Computed values

| crystal | space group | functional | bulk modulus [GPa] |
|---|---|---|---|
| MgZrIrCu | F-43m | DFT-HSE06 | 144 |